When Mg2ZnTe3 (space group Cmc2_1) (temperature: 300) is calculated with r2SCAN, the largest eigenvalue of κ_lat (r2SCAN, phonon BTE, T = 300 K) is 10.61 W/m·K, the isotopically pure average lattice thermal conductivity at 300 K (r2SCAN, BTE) is 10.01 W/m·K, the τ_4ph⁻¹/τ_tot⁻¹ for heat-carrying modes (r2SCAN-BTE, T = 300 K) is 18.0 %, the thermal-conductivity-weighted median phonon mean free path at 300 K from r2SCAN BTE calculations is 200.3 nm, the a-axis lattice thermal conductivity at 300 K (r2SCAN, phonon BTE) is 8.80 W/m·K and the r2SCAN lattice thermal conductivity κL in the b direction at 300 K from the phonon Boltzmann equation is 9.68 W/m·K. When La3AuO (space group Pnma) is calculated with HSE06, the phonon mean free path at 50% cumulative lattice thermal conductivity at 300 K (BTE, HSE06) is 28.9 nm and the Γ_4ph/Γ_total of heat-carrying modes (300 K, BTE, HSE06) is 6.9 %. When ZnIn2TeSe3 (space group P2/m) is calculated with r2SCAN+rVV10, the volume is 28 Å3/atom. When Bi2Mg4O9 (space group P-3c1) is calculated with perturbation theory (r2SCAN), the ε∞ used in AMSET is 4.4. We ran r2SCAN+rVV10 on Sn2O3 (ditin trioxide) (space group P2_1/c) (temperature: 300) and found that its lattice thermal conductivity along the most conductive direction at 300 K (dispersion-corrected r2SCAN) is 13.7 W/m·K, its isotopically pure average lattice thermal conductivity at 300 K (r2SCAN, BTE) is 9.24 W/m·K, its τ_4ph⁻¹/τ_tot⁻¹ for heat-carrying modes (r2SCAN-BTE, T = 300 K) is 3.0 %, its thermal-conductivity-weighted median phonon mean free path at 300 K from r2SCAN BTE calculations is 100.5 nm, its a-axis lattice thermal conductivity at 300 K (r2SCAN, phonon BTE) is 3.48 W/m·K and its r2SCAN lattice thermal conductivity κL in the b direction at 300 K from the phonon Boltzmann equation is 10.34 W/m·K. We ran r2SCAN+U on NaGdTi2O6 (space group Pmc2_1) and found that its maximum local moment m_max is 6.87 μB, its saturation magnetization is 0.00 T and its energy advantage of parallel spin alignment over the best alternative arrangement is -1 meV per magnetic atom. We ran Boltzmann equation in the hybrid HSE06 on CdInPSe (space group R3m) (temperature: 300) and found that its average κL at 300 K (HSE06, BTE) is 12.31 W/m·K, its lattice contribution to the thermal conductivity at 300 K, minimized over direction (Boltzmann equation, HSE06 hybrid functional) is 11.17 W/m·K, its lattice thermal conductivity anisotropy ratio κ_max/κ_min at 300 K (BTE, HSE06) is 1.15, its mode-averaged relative phonon linewidth ⟨Γ/ω⟩ (HSE06 + BTE, 300 K) is 1.27 % and its relative coherence contribution to the lattice thermal conductivity at 300 K (BTE, HSE06) is 0.42 %. We ran r2SCAN on Tb(SH)S (space group P2_1/m) (remark: 4f moments left out) and found that its net magnetization is 0.0 μ_B/atom. We ran r2SCAN, quasi-harmonic to first order on LiLuF4 (space group I41/a) and found that its αc (300 K, r²SCAN) is 10.8 ppm/°C. In experiments on LiLuF4 (I41/a), the linear thermal expansion coefficient is 10.8 10⁻⁶/K (along c, 300 K). We ran r2SCAN on Hf3ZrN4 (space group P6_3/mmc) and found that its bulk modulus B0 is 272 GPa. We ran a photodiode's simulation (drift-diffusion, with HSE06's gap and AMSET on r2SCAN's bands) on X2-scandium monosilicate and found that its efficiency-bandwidth product is 0.00 GHz and its quantum efficiency at a wavelength of 193 nm is 0.00 %. When the (310) face of CuIn2Se4 (space group Fd-3m) is calculated with r2SCAN+rVV10, the surface energy is 0.4 J/m^2. We ran r2SCAN0 on Mg2SnO4 (magnesium orthostannate) (space group Cmc2_1) and found that its clamped-ion dielectric permittivity ε(∞) is 3.22, its frequency of the lowest-lying optic mode at the zone centre is -23 1/cm and its highest phonon frequency at Γ with the non-analytical term correction is 755 1/cm. When the (112) face of ThPd5Ag2 (space group I4/mmm) is calculated with r2SCAN+rVV10, the electron work function is 4.1 eV. We ran r2SCAN on Ca2AlCrO5 (space group Ima2) and found that its heat of formation is -3.1 eV per atom. We ran HSEsol on Mg2HgTe3 (space group Cc) and found that its volume is 33 Å3/atom.